Computed values

With PBEsol, we obtain for Fe5BiSe4 [Immm] (remark: not the ground state; doubtful: it relaxed to a cell whose proportions differ from the given one's by over 8%) a min. optical phonon freq. at Γ (imag. as negative) of -115.3 1/cm.
Calculations on Pd8Zn3 [C2/m] with SevenNet-0 (machine-learned potential) yield a min. optical phonon freq. at Γ (imag. as negative) of 42.65 1/cm.